Simulation summary

ScTiN in Pnma, neutral Sc-on-Ti antisite, 24-atom cell by r²SCAN => mean outward NN displacement Δr around the defect 0.042 Å, largest displacement of a host atom 0.059 Å
YPt5As in P4/mmm, neutral Pt-on-As antisite, 28-atom cell by r²SCAN => mean outward NN displacement Δr around the defect 0.066 Å, largest displacement of a host atom 0.066 Å
VRu3Si2 in P4/mmm, neutral Ru vacancy (14-fold site), 24-atom cell by r²SCAN (remark: doubtful: the result may have an error that comes from the set-up or the analysis) => mean outward NN displacement Δr around the defect -0.054 Å
monoclinic In2Ga4As5Sb in Pm, neutral As-on-Ga antisite defect (site 2 of 4), 24 atoms per supercell by r²SCAN => mean outward NN displacement Δr around the defect 0.106 Å, largest displacement of a host atom 0.129 Å